MACE-MPA-0 (machine-learned potential) predicts that NbWCo6 (space group P-6m2) has a lowest zone-center optical phonon frequency (negative if imaginary) of 107.1 cm^-1.
DFT (PBEsol) predicts that w-BN ((112̄0)-plane biaxial strain: -1.6%) has an out-of-plane strain normal to (112̄0) of 0.372 %.
r2SCAN meta-GGA gives C2 Ta1 Zr1 (space group #187) a (ρλ)_ab of 10.26 10⁻¹⁶ Ω m² and a ρ × λ parallel to the c axis of 7.722 10⁻¹⁶ Ω m².
AM05 predicts that rorisite (CaFCl) (space group #129) (remark: doubtful) has a hole effective mass mh* harmonically averaged over directions of 1.450 m0.
DFT (PBEsol) gives Cd1 S3 Zn2 (space group #119) a shear modulus (VRH average) of 26.85 GPa, an E_Hill of 71.64 GPa, a C11 of 115.2 GPa, a C12 of 37.28 GPa and a C13 of 61.56 GPa.
DFT (PBEsol) gives ordered Sc₀.₅In₀.₅N (space group #115) a static dielectric constant ε0 of 12.3.
r2SCAN meta-GGA predicts that Ag (space group Fm-3m) (at 3 GPa) has a theoretical E_gap of 0.00 eV. In the lab, Ag (Fm-3m) at ambient pressure shows a band gap of 0 eV (a metal, no gap).
DFT (PBEsol) predicts that hcp Mg (space group P63/mmc) (-3% biaxial strain in the (0001) plane) has a lattice parameter along the a axis of 3.086 Å, a unit-cell parameter c of 5.309 Å, a density of 1.843 g/cm³, a mean distance to the closest neighbouring atom of 3.086 Å, a shortest Mg nearest-neighbour distance of 3.086 Å and a largest Mg–ligand distance in the first coordination shell of 3.197 Å. Measurements on Mg (P63/mmc) find a = 3.209, c = 5.21 Å (298 K, phase in as-cast Y-containing Mg-Ni-Cu alloy, XRD Rietveld refinement). Measurements on unstrained Mg (P63/mmc) find a density of 1.74 g/cm³ (cast).
r2SCAN meta-GGA gives C1 N1 Na1 O1 (space group #160) a lattice parameter along the a axis of 3.561 Å, a unit-cell parameter c of 15.07 Å, a density of 1.956 g/cm³, a mean distance to the closest neighbouring atom of 1.504 Å, a shortest C nearest-neighbour distance of 1.186 Å and a largest C–ligand distance in the first coordination shell of 1.224 Å. As measured, it has a = 3.576, c = 15.1 Å and a density of 1.937 g/cm³ (F5_1 type).
DFT-LDA gives wurtzite ZnS (space group P63mc) (+0.8% uniaxial strain along [0001]) a theoretical Eg^dir of 2.394 eV. Measurements on unstrained ZnS (2H, P63mc) find a band gap of 3.91 eV (2 K, gap at Gamma).